Simulation summary

Crystal	System	Theory	Remark	Result
rutile-structured SnO2 (110) surface without adsorbates	etch step SOCl2(g) → Cl (on 1 Sn) + SOCl (on 1 O and 1 Sn) (SOCl2 breaking its S-Cl bond), in-plane cell area of 1.29 nm²	r2SCAN+rVV10	sensitive to the slab's thickness	highest occupied level of the slab (before the step, relative to vacuum) -7.83 eV; lowest unoccupied level of the slab (before the step, relative to vacuum) -6.43 eV; change in the cell's outward dipole (with the products adsorbed, from the surface before the step) 0.04 e Å
β-Si3N4(0001) with 6.0 NH2 and 6.0 NH per nm²	etch step (*N)SiF3 + FNO(g) → *N(NO) + SiF4(g) (FNO breaking the last Si-N back bond; once the site has reacted with 2 HF), 1.50 nm² cell	r2SCAN+rVV10	-	highest occupied level of the slab (before the step, relative to vacuum) -4.72 eV; lowest unoccupied level of the slab (before the step, relative to vacuum) -0.74 eV; highest occupied level of the slab (after the step, with any gaseous product gone, relative to vacuum) -4.72 eV; lowest unoccupied level of the slab (after the step, with any gaseous product gone, relative to vacuum) -2.03 eV
(101) surface of α-cristobalite SiO2 with 4.9 Q³ silanols per nm²	reaction O-SnCl3* + H2O → O-SnCl2(OH)* + HCl (co-reactant's ligand exchange; following O-H* + SnCl4 → O-SnCl3* + HCl; the grafted Sn is bonded to one O of the surface), simulation cell of area 1.63 nm²	r2SCAN+rVV10	-	highest occupied level of the slab (after the step, with any gaseous product gone, relative to vacuum) -8.11 eV; lowest unoccupied level of the slab (after the step, with any gaseous product gone, relative to vacuum) -3.61 eV; change in the cell's outward dipole (after the step, with any gaseous product gone, from the surface before the step) 0.18 e Å
H/Ge(110) at a coverage of one H on every top-layer Ge atom	etch step (*Ge)(*GeH)2Ge(CH3) + HCl(g) → (*Ge)(*GeH)GeCl(CH3) + *GeH2 (HCl breaking the Ge-Ge chain bond), in-plane cell area of 1.36 nm²	r2SCAN+rVV10	its k-points omit Γ, so the gap may be too wide	highest occupied level of the slab (before the step, relative to vacuum) -4.87 eV; lowest unoccupied level of the slab (before the step, relative to vacuum) -2.74 eV
clean mixed-dimer 2×4 reconstruction of GaP(001)	reaction Zn(C2H5)2(g) → ZnC2H5* + C2H5* (dissociative adsorption; ZnC2H5 goes to the P atom and C2H5 to the Ga atom) at the two atoms of one dimer (bare Ga and bare P), simulation cell of area 2.36 nm²	r2SCAN+rVV10	its k-points omit Γ, so the gap may be too wide	highest occupied level of the slab (before the step, relative to vacuum) -4.89 eV; lowest unoccupied level of the slab (before the step, relative to vacuum) -3.41 eV
(0001) surface of α-Al2O3, hydroxylated with 5.1 terminal and 5.1 bridging OH per nm²	reaction O-H* + AlCl3 → O-AlCl2* + HCl (first ligand exchange), simulation cell of area 1.37 nm²	r2SCAN+rVV10	-	highest occupied level of the slab (before the step, relative to vacuum) -7.48 eV; lowest unoccupied level of the slab (before the step, relative to vacuum) -1.76 eV; highest occupied level of the slab (after the step, with any gaseous product gone, relative to vacuum) -7.49 eV; lowest unoccupied level of the slab (after the step, with any gaseous product gone, relative to vacuum) -2.12 eV